{"compound": "ordered AlP0.6As0.4", "space_group": "C2", "system": "neutral vacancy on the As sublattice, 30 atoms per supercell", "method": "LDA", "remark": "doubtful: the moment doesn't fit the electron count, so bands are partly filled on this k-mesh", "calculated widest DOS gap near the Fermi level EF [eV]": 0.967, "calculated highest occupied to lowest unoccupied eigenvalue gap [eV]": 0.000}
{"compound": "Y6MnSn2(10-10) surface", "space_group": "P-62m", "system": "film 7.0 angstroms in thickness", "method": "HSE06", "work function Φ [eV]": 3.0}